Q: What does TASK give for triclinic C$_{4}$Br$_{4}$S$_{3}$ (space group P$\bar{1}$) (at 2 GPa)?
A: The computed bandgap is 1.8 eV.

Q: What does PET-MAD-S 1.6+D3(BJ) (machine-learned potential) give for rhombohedral ordered Ba$_{0.5}$Sr$_{0.5}$TlI$_{3}$ (space group R3)?
A: The volume per atom is 49 Å3/atom.

Q: What does GFN1-xTB (tight binding) give for orthorhombic Ge$_{5}$Si$_{4}$C (space group Imm2) (-3% biaxial strain in the (001) plane)?
A: The N(E) within ~0.2 eV of E$_{F}$ is 0.126 states/eV per atom.

Q: What does DFT (r2SCAN) give for ReSTe (space group F-43m) (-1.5% uniaxial strain along [110])?
A: The density ρ is 8.895 g/cm³, the mean NN distance is 2.490 angstrom, the shortest Re–X distance (X in the first shell) is 2.330 angstrom, the longest Re–X distance (X = first-shell neighbor) is 2.333 angstrom and the average transverse strain is 0.361 %.